| compound | case | method | remark | result |
|---|---|---|---|---|
| Cl-terminated Si(111) with one Cl per top-layer Si atom | etch step (*Si)3SiCl + Cl(g) → (*Si)2SiCl2 + *Si• (Cl• breaking the Si-Si back bond), cell area 1.15 nm² | r2SCAN+rVV10 | its electronic state is in doubt; the etchant has already bound at the start; the saddle may be that of another motion | Si-Cl distance at the transition state (a bond that the reaction forms) 2.41 Å; Si-Si distance at the transition state (a bond that the reaction breaks) 2.41 Å; lower bound on the transition state's imaginary frequency 102 cm-1 |
| α-cristobalite SiO2(101) with 4.9 Si-H per nm² | etch step (*O)3SiH + HCl(g) → (*O)2SiHCl + *OH (HCl breaking the Si-O back bond), in-plane cell area of 1.63 nm² | r2SCAN+rVV10 | - | Si-Cl distance at the transition state (a bond that the reaction forms) 2.31 Å; O-H distance at the transition state (a bond that the reaction forms) 1.00 Å; Cl-H distance at the transition state (a bond that the reaction breaks) 1.95 Å; Si-O distance at the transition state (a bond that the reaction breaks) 1.87 Å |
| Cl- and NH-capped β-Si3N4(0001) (6.0 and 6.0 sites/nm², respectively) | reaction Cl* + SiMe3(NMe2) → NMe2* + SiMe3Cl (SiMe3(NMe2) = (dimethylamino)trimethylsilane), supercell area of 1.50 nm² | r2SCAN+rVV10 | the saddle covers only part of the step | Si-Cl distance at the transition state (a bond that the reaction forms) 3.35 Å; N-Si distance at the transition state (a bond that the reaction forms) 2.57 Å; Cl-Si distance at the transition state (a bond that the reaction breaks) 3.86 Å; Si-N distance at the transition state (a bond that the reaction breaks) 1.92 Å; lower bound on the transition state's imaginary frequency 50 cm-1; zero-point correction to the transition-state energy (relative to the separated reactants) 0.14 eV |